Computed values

| crystal | symmetry | theory | result |
|---|---|---|---|
| PaPbF7 | P21/m | DFT (r2SCAN) | V_zz at the Pb nucleus 7.83 ×10²¹ V/m²; (V_xx − V_yy)/V_zz at the Pb site 0.88; V_zz at the Pa nucleus -10.2 ×10²¹ V/m²; (V_xx − V_yy)/V_zz at the Pa site 0.51 |
| Li4FeSbO6 | C2 | r2SCAN+U | V_zz at the Fe nucleus 1.65 ×10²¹ V/m²; (V_xx − V_yy)/V_zz at the Fe site 0.09; V_zz at the Sb nucleus -1.75 ×10²¹ V/m²; (V_xx − V_yy)/V_zz at the Sb site 0.77; abs(C_Q) for Sb 23.0 MHz; highest zero-field quadrupole resonance frequency of the Sb nuclei 6.31 MHz |
| GaPdLiF6 | P-31c | DFT (r2SCAN) | V_zz at the Li nucleus -0.036 ×10²¹ V/m²; (V_xx − V_yy)/V_zz at the Li site 0.00; abs(C_Q) for Li 0.035 MHz; highest zero-field quadrupole resonance frequency of the Li nuclei 0.017 MHz; V_zz at the Ga nucleus 1.00 ×10²¹ V/m²; (V_xx − V_yy)/V_zz at the Ga site 0.00 |
| Pd2MgSr8 | C2/m | DFT (r2SCAN) | V_zz at the Mg nucleus -0.93 ×10²¹ V/m²; (V_xx − V_yy)/V_zz at the Mg site 0.10; abs(C_Q) for Mg 4.46 MHz; highest zero-field quadrupole resonance frequency of the Mg nuclei 1.34 MHz; V_zz at the Pd nucleus -2.44 ×10²¹ V/m²; (V_xx − V_yy)/V_zz at the Pd site 0.24 |
| U4LuO4S5 | I4/mmm | DFT (r2SCAN) | V_zz at the Lu nucleus -16.0 ×10²¹ V/m²; (V_xx − V_yy)/V_zz at the Lu site 0.00; abs(C_Q) for Lu 1351 MHz; highest zero-field quadrupole resonance frequency of the Lu nuclei 290 MHz; V_zz at the O nucleus 0.74 ×10²¹ V/m²; (V_xx − V_yy)/V_zz at the O site 0.34 |
| Ni2Sc2Y | P4/mbm | DFT (r2SCAN) | V_zz at the Ni nucleus -4.85 ×10²¹ V/m²; (V_xx − V_yy)/V_zz at the Ni site 0.79; abs(C_Q) for Ni 19.0 MHz; highest zero-field quadrupole resonance frequency of the Ni nuclei 10.4 MHz |
| In2BiSe4 | I4/m | r2SCAN+rVV10 | V_zz at the Bi nucleus -80.3 ×10²¹ V/m²; (V_xx − V_yy)/V_zz at the Bi site 0.00; abs(C_Q) for Bi 819 MHz; highest zero-field quadrupole resonance frequency of the Bi nuclei 137 MHz; V_zz at the In nucleus -4.96 ×10²¹ V/m²; (V_xx − V_yy)/V_zz at the In site 0.01 |
| BaAgCsBr4 | P21/m | r2SCAN+rVV10 | V_zz at the Cs nucleus -4.11 ×10²¹ V/m²; (V_xx − V_yy)/V_zz at the Cs site 0.24; abs(C_Q) for Cs 0.340 MHz; highest zero-field quadrupole resonance frequency of the Cs nuclei 0.073 MHz; V_zz at the Ag nucleus -3.77 ×10²¹ V/m²; (V_xx − V_yy)/V_zz at the Ag site 0.17 |
| W2ZnLa2Ba2O12 | R-3 | DFT (r2SCAN) | V_zz at the Ba nucleus 5.00 ×10²¹ V/m²; (V_xx − V_yy)/V_zz at the Ba site 0.00; abs(C_Q) for Ba 28.5 MHz; highest zero-field quadrupole resonance frequency of the Ba nuclei 14.3 MHz; V_zz at the La nucleus 0.73 ×10²¹ V/m²; (V_xx − V_yy)/V_zz at the La site 0.00 |
| C8H15N3O3S | P-1 | r2SCAN+rVV10 | V_zz at the S nucleus 18.8 ×10²¹ V/m²; (V_xx − V_yy)/V_zz at the S site 0.76; abs(C_Q) for S 31.6 MHz; highest zero-field quadrupole resonance frequency of the S nuclei 17.3 MHz |
| ScY3Na4Te8 | R-3m | r2SCAN+rVV10 | V_zz at the Y nucleus 0.50 ×10²¹ V/m²; (V_xx − V_yy)/V_zz at the Y site 0.58; V_zz at the Sc nucleus -0.32 ×10²¹ V/m²; (V_xx − V_yy)/V_zz at the Sc site 0.00; abs(C_Q) for Sc 1.70 MHz; highest zero-field quadrupole resonance frequency of the Sc nuclei 0.364 MHz |
| Pd2RhSc5 | Pbam | DFT (r2SCAN) | V_zz at the Rh nucleus -15.3 ×10²¹ V/m²; (V_xx − V_yy)/V_zz at the Rh site 0.60; V_zz at the Pd nucleus 8.20 ×10²¹ V/m²; (V_xx − V_yy)/V_zz at the Pd site 0.50; abs(C_Q) for Pd 131 MHz; highest zero-field quadrupole resonance frequency of the Pd nuclei 37.6 MHz |
| ZnPd2MgSc4 | R-3m | DFT (r2SCAN) | V_zz at the Mg nucleus -0.63 ×10²¹ V/m²; (V_xx − V_yy)/V_zz at the Mg site 0.00; abs(C_Q) for Mg 3.02 MHz; highest zero-field quadrupole resonance frequency of the Mg nuclei 0.905 MHz; V_zz at the Pd nucleus -0.58 ×10²¹ V/m²; (V_xx − V_yy)/V_zz at the Pd site 0.00 |
| Mg2PH | R-3m | DFT (r2SCAN) | V_zz at the Mg nucleus -1.17 ×10²¹ V/m²; (V_xx − V_yy)/V_zz at the Mg site 0.00; abs(C_Q) for Mg 5.63 MHz; highest zero-field quadrupole resonance frequency of the Mg nuclei 1.69 MHz; V_zz at the P nucleus 0.25 ×10²¹ V/m²; (V_xx − V_yy)/V_zz at the P site 0.00 |
| CsCr3F9 | P6/mmm | r2SCAN+U | V_zz at the Cs nucleus 5.39 ×10²¹ V/m²; (V_xx − V_yy)/V_zz at the Cs site 0.00; abs(C_Q) for Cs 0.447 MHz; highest zero-field quadrupole resonance frequency of the Cs nuclei 0.096 MHz; V_zz at the Cr nucleus -4.84 ×10²¹ V/m²; (V_xx − V_yy)/V_zz at the Cr site 0.19 |
| Ag5MnBr12 | C2/m | r2SCAN+rVV10 | V_zz at the Mn nucleus 2.38 ×10²¹ V/m²; (V_xx − V_yy)/V_zz at the Mn site 0.01; abs(C_Q) for Mn 19.0 MHz; highest zero-field quadrupole resonance frequency of the Mn nuclei 5.70 MHz |